Q: What does LDA on r2SCAN geometries give for 1/6[11-2](111) slip in gallium monoarsenide (F-43m, #216) (slip between the narrowly spaced planes (glide set), 2×10²⁰ valence-band holes per cubic centimetre) (remark: not checked against measurements)?
A: The unstable stacking fault energy (relaxed only along the normal) is 1290 mJ/m² and the fault energy after the whole slip (relaxed only along the normal) is 50.3 mJ/m².

Task: estimate the DFT (r2SCAN) result for slip by 1/6[11-2] on (111) in BeSe (F-43m) (in the glide set, beside an intrinsic fault, as in twinning) (remark: not checked against measurements).
Answer: unstable stacking fault energy (relaxed only along the normal, relative to the perfect crystal) 1001 mJ/m², fraction of the slip at the energy's maximum (relaxed only along the normal) 0.5, greatest restoring stress (relaxed only along the normal) 15.30 GPa and fault energy after the whole slip (relaxed only along the normal, relative to the perfect crystal) 34.8 mJ/m²

Q: What does DFT (r2SCAN) give for slip by 1/2[1-10] on (111) in BN (F-43m) (in the shuffle set, under 3% compressive strain along the plane's normal, counting the work against that constant stress) (remark: not checked against measurements)?
A: The unstable stacking fault energy (relaxed only along the normal) is 8341 mJ/m², the fraction of the slip at the energy's maximum (relaxed only along the normal) is 0.5 and the greatest restoring stress (relaxed only along the normal) is 106.36 GPa.

Q: What does PBEsol on r2SCAN geometries give for 1/3[-12-10](10-10) slip in zinc monoxide (P63mc, #186) (slip between atomic layers 1.85 Å apart, 2% in-plane biaxial tension) (remark: not checked against measurements)?
A: The unstable stacking fault energy (relaxed only along the normal) is 1221 mJ/m².